TiO₂:B,Ta (rutile, 1 B_Ti + 1 Ta_Ti in 16 f.u.), lowest-energy configuration found, relaxed to zero stress, space group P1, parent rutile axes with a ≤ b by r2SCAN+rVV10 (remark: this method missed its lab check; the rutile cell can't hold a distortion that may lower it; the cell is polar, so this may be a frozen ferroelectric's response; undoped rutile TiO2 comes out much too soft) => soft-mode frequency along the a axis 68 cm-1, soft-mode frequency ω_s in the b direction 75 cm-1, soft-mode frequency along the c axis 78 cm-1, proportion of the ionic dielectric response along a arising from the soft phonon 0.37, proportion of the ionic dielectric response along b arising from the soft phonon 0.19, fractional soft-mode contribution to ε_ion along c 0.29
otherwise H-passivated Si(001)-2×1 surface with rebonded SB steps, reaction Br* + H* → HBr(g) (recombinative desorption) at the two atoms of the upper terrace's last dimer (Si-Br and Si-H), surface supercell of 4.73 nm² by HSE06-D3(BJ)//r2SCAN+rVV10 (remark: r2SCAN+rVV10 missed its lab check on barriers; a structure isn't fully relaxed; no saddle was found) => activation barrier 3.01 eV
gaseous Fe(CO)3(CNMe), name: tricarbonyl(methyl isocyanide)iron by binary-encounter-Bethe (BEB) theory on G0W0 levels//ωB97X-D3(BJ) (remark: not checked against measurements; a ground state's spin is unsure) => σ_max (total electron-impact ionization) 20.6 Å², energy of the electron-impact ionisation cross-section maximum 91 eV
gas-phase reaction Cu(dmae) → Cu + dmae, dmae: 2-dimethylaminoethoxo by CCSD(T)//PBE0-D3(BJ) (remark: not checked against measurements; the program warned about an electronic state) => enthalpy of bond dissociation at 298 K 341.6 kJ/mol
wurtzite ZnO, clean (101̄0) surface, ordered monolayer of the thiol C6H6S (R-SH → RS* + H*, R = phenyl, H* on a surface anion), 2.39 × 10¹⁴ molecules/cm², 2 per cell by BEEF-vdW on rev-vdW-DF2 geometries (remark: not checked against measurements) => monolayer formation energy per molecule from the uncoated substrate and the vapor (negative values favorable) -1.90 eV
second transition state in the aqueous cleavage of the Si-N bond of Si(OH)-NH at a corner of the cage Si4(NH)6, whose other corners bear H (a cluster model of silicon nitride) by F⁻, 3 further explicit waters, etchant at 1 mol/L, associative path; at this point: Si-N breaks and 2 H transfers by ωB97M-V/SMD//B3LYP-D4 => Wiberg bond order (WBO) of the silicon–nitrogen bond to the leaving group 0.46, net atomic charge of the silicon centre from intrinsic atomic orbitals 1.77 e, net atomic charge of the leaving N from IAO population analysis -1.07 e
N₂H₄(ads) → NH₂NH(ads) + H(ads) on Ru(0001) with 1.3 nm⁻² of preadsorbed 2,3-dimethylbutadiene, 1.59 nm² cell, dmbd: 2,3-dimethylbutadiene by RPBE//rev-vdW-DF2 (remark: not checked against measurements) => ΔE of reaction with adsorbates at infinite separation -0.63 eV
aminated monoclinic HfO2(001), with 3.8 bridging NH2 and 3.8 bridging OH per nm², C atom (bonded to O and 2 C, and to N of the surface) of intact adsorbed hexafluoroacetylacetone (enol), coverage 0.95 per nm² by HSE06 ΔSCF on r2SCAN+rVV10 geometries (remark: its lab check passed, but had no case like this; the surface is metastable, as it has a lower form; at best metastable, as a reacted form is lower; a bond of the surface opens) => C 1s binding energy (referenced to the vacuum level of the adsorbate-free surface, calibrated to one measured line) 292.55 eV
Ta at the Σ5 (310)[001] symmetric tilt grain boundary in fcc Ir, 1.07 solute atoms per nm² by PBEsol (remark: the same calculation in r2SCAN missed its lab check) => minimum segregation energy over all sites, relative to the most stable bulk Ir site (negative if bound) -0.33 eV
SiH3SiH2SiH2 adsorbed on Si-terminated tetragonal MoSi2(112) precovered with 2.4 (CH3)3CN per nm², 1.65 nm² cell by rev-vdW-DF2 => total net Bader charge summed over the adsorbate atoms -0.15 e, change in work function due to adsorption 0.30 eV, highest unscaled harmonic adsorbate frequency ω_max 2176 cm-1
amorphous In-Ga-Zn oxide (In:Ga:Zn = 1:2:1), O atom (bonded to 2 Ga and 1 Zn; 3.24 Å from the defect) at an O vacancy holding one H (charge -1; as H on metal; the missing O was bonded to 2 Ga and 1 Zn; nearest metals Ga at 1.4 Å, Ga at 2.1 Å, Zn at 2.6 Å, Ga at 2.9 Å and Ga at 3.1 Å) by r2SCAN (remark: such values missed their lab check; a learned potential made the glass; it may ionize in a larger cell; metals trap two of the electrons, and in HSE06 such forms are almost never as stable as charge +1) => electric quadrupole coupling constant C_Q of the O-17 nucleus 5.38 MHz, asymmetry parameter η of the electric field gradient tensor 0.54
luzonite Ga₀.₇₅Al₀.₂₅As (space group P4̄3m, no. 215), Pb incorporated on the Ga sublattice (Pb_{Ga}), chemically ordered alloy by DD-RSH-CAM => Pb–As nearest-neighbour bond length for charge +1 2.64 Å, off-center displacement of Pb (charge state +1) 0.00 Å, Pb–As nearest-neighbour bond length for charge 0 2.72 Å, off-center displacement of Pb (charge state 0) 0.02 Å, Pb–As nearest-neighbour bond length for charge -1 2.78 Å, off-center displacement of Pb (charge state -1) 0.52 Å